First-principles data

At the r2SCAN+rVV10 level, a-S50Te33Ge17 (remark: a learned potential made the glass) shows a specific heat capacity in the harmonic approximation at 500 K of 0.342 kJ/(kg K) and a specific heat capacity in the harmonic approximation at 600 K of 0.346 kJ/(kg K). At the r2SCAN+rVV10 level, amorphous B2O3/CaO-doped SiO2 (11.7 mol% B2O3 and 8.9 mol% CaO) (remark: a learned potential made the glass; the cells have voids) shows a specific heat capacity in the harmonic approximation at 500 K of 0.996 kJ/(kg K) and a specific heat capacity in the harmonic approximation at 600 K of 1.07 kJ/(kg K). At the r2SCAN+rVV10 level, a-SnO2-MgO (30 mol% MgO, balance SnO2) (remark: a learned potential made the glass) shows a specific heat capacity in the harmonic approximation at 500 K of 0.510 kJ/(kg K) and a specific heat capacity in the harmonic approximation at 600 K of 0.528 kJ/(kg K). According to r2SCAN+rVV10, a-Al2O3-SiO2-Y2O3 (37.4 mol% SiO2 and 13 mol% Y2O3, balance Al2O3) (remark: a learned potential made the glass) has a specific heat capacity in the harmonic approximation at 100 K of 0.226 kJ/(kg K), a specific heat capacity in the harmonic approximation at 150 K of 0.370 kJ/(kg K), a specific heat capacity in the harmonic approximation at 200 K of 0.494 kJ/(kg K), a specific heat capacity in the harmonic approximation at 250 K of 0.595 kJ/(kg K), a specific heat capacity in the harmonic approximation at 300 K of 0.676 kJ/(kg K) and a specific heat capacity in the harmonic approximation at 400 K of 0.789 kJ/(kg K). According to r2SCAN+rVV10, amorphous Ta76Ti14Si10 oxide (remark: a learned potential made the glass) has a specific heat capacity in the harmonic approximation at 100 K of 0.139 kJ/(kg K), a specific heat capacity in the harmonic approximation at 150 K of 0.206 kJ/(kg K), a specific heat capacity in the harmonic approximation at 200 K of 0.259 kJ/(kg K), a specific heat capacity in the harmonic approximation at 250 K of 0.299 kJ/(kg K), a specific heat capacity in the harmonic approximation at 300 K of 0.329 kJ/(kg K) and a specific heat capacity in the harmonic approximation at 400 K of 0.371 kJ/(kg K). According to r2SCAN, Fe48Co22Ni19P11 metallic glass (remark: a learned potential made the glass) has a specific heat capacity in the harmonic approximation at 500 K of 0.443 kJ/(kg K) and a specific heat capacity in the harmonic approximation at 600 K of 0.448 kJ/(kg K). At the r2SCAN+rVV10 level, amorphous Ge16Se54S30 (remark: a learned potential made the glass) shows a specific heat capacity in the harmonic approximation at 100 K of 0.243 kJ/(kg K), a specific heat capacity in the harmonic approximation at 150 K of 0.299 kJ/(kg K), a specific heat capacity in the harmonic approximation at 200 K of 0.330 kJ/(kg K), a specific heat capacity in the harmonic approximation at 250 K of 0.349 kJ/(kg K), a specific heat capacity in the harmonic approximation at 300 K of 0.360 kJ/(kg K) and a specific heat capacity in the harmonic approximation at 400 K of 0.372 kJ/(kg K). According to r2SCAN+rVV10, a-HfO2-TiO2-MgO (23 mol% TiO2 and 20 mol% MgO, balance HfO2) (remark: a learned potential made the glass) has a specific heat capacity in the harmonic approximation at 500 K of 0.423 kJ/(kg K) and a specific heat capacity in the harmonic approximation at 600 K of 0.438 kJ/(kg K). According to r2SCAN+rVV10, a-In0.59Zn0.41O1.295 (remark: a learned potential made the glass) has a specific heat capacity in the harmonic approximation at 500 K of 0.455 kJ/(kg K) and a specific heat capacity in the harmonic approximation at 600 K of 0.467 kJ/(kg K). At the r2SCAN+rVV10 level, a-S53Ge35Sn12 (remark: a learned potential made the glass) shows a specific heat capacity in the harmonic approximation at 500 K of 0.426 kJ/(kg K) and a specific heat capacity in the harmonic approximation at 600 K of 0.430 kJ/(kg K). According to r2SCAN+rVV10, a-Ta2O5-SiO2 (46.2 mol% SiO2, balance Ta2O5) (remark: a learned potential made the glass) has a specific heat capacity in the harmonic approximation at 100 K of 0.141 kJ/(kg K), a specific heat capacity in the harmonic approximation at 150 K of 0.209 kJ/(kg K), a specific heat capacity in the harmonic approximation at 200 K of 0.262 kJ/(kg K), a specific heat capacity in the harmonic approximation at 250 K of 0.304 kJ/(kg K), a specific heat capacity in the harmonic approximation at 300 K of 0.337 kJ/(kg K) and a specific heat capacity in the harmonic approximation at 400 K of 0.383 kJ/(kg K). At the r2SCAN+rVV10 level, amorphous Zr50Pb25Ti25 oxide (remark: a learned potential made the glass) shows a specific heat capacity in the harmonic approximation at 100 K of 0.168 kJ/(kg K), a specific heat capacity in the harmonic approximation at 150 K of 0.249 kJ/(kg K), a specific heat capacity in the harmonic approximation at 200 K of 0.310 kJ/(kg K), a specific heat capacity in the harmonic approximation at 250 K of 0.355 kJ/(kg K), a specific heat capacity in the harmonic approximation at 300 K of 0.387 kJ/(kg K) and a specific heat capacity in the harmonic approximation at 400 K of 0.428 kJ/(kg K). According to r2SCAN+rVV10, a-Ta2O5-BaO-Al2O3 (38.5 mol% Ta2O5 and 15.4 mol% Al2O3, balance BaO) (remark: a learned potential made the glass) has a specific heat capacity in the harmonic approximation at 100 K of 0.150 kJ/(kg K), a specific heat capacity in the harmonic approximation at 150 K of 0.209 kJ/(kg K), a specific heat capacity in the harmonic approximation at 200 K of 0.256 kJ/(kg K), a specific heat capacity in the harmonic approximation at 250 K of 0.292 kJ/(kg K), a specific heat capacity in the harmonic approximation at 300 K of 0.319 kJ/(kg K) and a specific heat capacity in the harmonic approximation at 400 K of 0.355 kJ/(kg K). At the r2SCAN level, Fe78P12Ta10 metallic glass (remark: a learned potential made the glass) shows a specific heat capacity in the harmonic approximation at 500 K of 0.369 kJ/(kg K) and a specific heat capacity in the harmonic approximation at 600 K of 0.373 kJ/(kg K). According to r2SCAN+rVV10, a-SiO2-K2O-B2O3-Na2O (20 mol% K2O, 8.7 mol% B2O3 and 4.7 mol% Na2O, balance SiO2) (remark: a learned potential made the glass; the cells have voids) has a specific heat capacity in the harmonic approximation at 100 K of 0.350 kJ/(kg K), a specific heat capacity in the harmonic approximation at 150 K of 0.488 kJ/(kg K), a specific heat capacity in the harmonic approximation at 200 K of 0.597 kJ/(kg K), a specific heat capacity in the harmonic approximation at 250 K of 0.687 kJ/(kg K), a specific heat capacity in the harmonic approximation at 300 K of 0.761 kJ/(kg K) and a specific heat capacity in the harmonic approximation at 400 K of 0.874 kJ/(kg K). At the r2SCAN+rVV10 level, a-Sb41Te31Se28 (remark: a learned potential made the glass) shows a specific heat capacity in the harmonic approximation at 100 K of 0.183 kJ/(kg K), a specific heat capacity in the harmonic approximation at 150 K of 0.203 kJ/(kg K), a specific heat capacity in the harmonic approximation at 200 K of 0.211 kJ/(kg K), a specific heat capacity in the harmonic approximation at 250 K of 0.216 kJ/(kg K), a specific heat capacity in the harmonic approximation at 300 K of 0.218 kJ/(kg K) and a specific heat capacity in the harmonic approximation at 400 K of 0.220 kJ/(kg K). According to r2SCAN+rVV10, a-HfO2-La2O3-SiO2 (34.7 mol% SiO2 and 19.8 mol% La2O3, balance HfO2) (remark: a learned potential made the glass) has a specific heat capacity in the harmonic approximation at 100 K of 0.153 kJ/(kg K), a specific heat capacity in the harmonic approximation at 150 K of 0.221 kJ/(kg K), a specific heat capacity in the harmonic approximation at 200 K of 0.273 kJ/(kg K), a specific heat capacity in the harmonic approximation at 250 K of 0.313 kJ/(kg K), a specific heat capacity in the harmonic approximation at 300 K of 0.343 kJ/(kg K) and a specific heat capacity in the harmonic approximation at 400 K of 0.384 kJ/(kg K). At the r2SCAN+rVV10 level, a-Si0.57B0.43 (2.171 g/cc) (remark: a learned potential made the glass) shows a specific heat capacity in the harmonic approximation at 500 K of 1.04 kJ/(kg K) and a specific heat capacity in the harmonic approximation at 600 K of 1.09 kJ/(kg K). According to r2SCAN+rVV10, amorphous Ge25Se70S5 (remark: a learned potential made the glass) has a specific heat capacity in the harmonic approximation at 500 K of 0.324 kJ/(kg K) and a specific heat capacity in the harmonic approximation at 600 K of 0.327 kJ/(kg K). According to r2SCAN+rVV10, amorphous La2O3-doped HfO2 (4.7 mol% La2O3) (remark: a learned potential made the glass) has a specific heat capacity in the harmonic approximation at 500 K of 0.321 kJ/(kg K) and a specific heat capacity in the harmonic approximation at 600 K of 0.331 kJ/(kg K). According to r2SCAN, Fe62Co28Zr10 metallic glass (remark: a learned potential made the glass; some cells are partly ordered) has a specific heat capacity in the harmonic approximation at 500 K of 0.403 kJ/(kg K) and a specific heat capacity in the harmonic approximation at 600 K of 0.406 kJ/(kg K). According to r2SCAN+rVV10, a-In2O3-SnO2-SiO2 (32.5 mol% In2O3 and 15.9 mol% SiO2, balance SnO2) (remark: a learned potential made the glass) has a specific heat capacity in the harmonic approximation at 100 K of 0.166 kJ/(kg K), a specific heat capacity in the harmonic approximation at 150 K of 0.244 kJ/(kg K), a specific heat capacity in the harmonic approximation at 200 K of 0.304 kJ/(kg K), a specific heat capacity in the harmonic approximation at 250 K of 0.350 kJ/(kg K), a specific heat capacity in the harmonic approximation at 300 K of 0.384 kJ/(kg K) and a specific heat capacity in the harmonic approximation at 400 K of 0.428 kJ/(kg K). At the r2SCAN+rVV10 level, a-Si0.88Al0.12O1.03N0.61 (remark: a learned potential made the glass) shows a specific heat capacity in the harmonic approximation at 500 K of 0.969 kJ/(kg K) and a specific heat capacity in the harmonic approximation at 600 K of 1.04 kJ/(kg K). At the r2SCAN+rVV10 level, amorphous Zr54La46 oxide (remark: a learned potential made the glass) shows a specific heat capacity in the harmonic approximation at 100 K of 0.176 kJ/(kg K), a specific heat capacity in the harmonic approximation at 150 K of 0.260 kJ/(kg K), a specific heat capacity in the harmonic approximation at 200 K of 0.320 kJ/(kg K), a specific heat capacity in the harmonic approximation at 250 K of 0.363 kJ/(kg K), a specific heat capacity in the harmonic approximation at 300 K of 0.392 kJ/(kg K) and a specific heat capacity in the harmonic approximation at 400 K of 0.428 kJ/(kg K).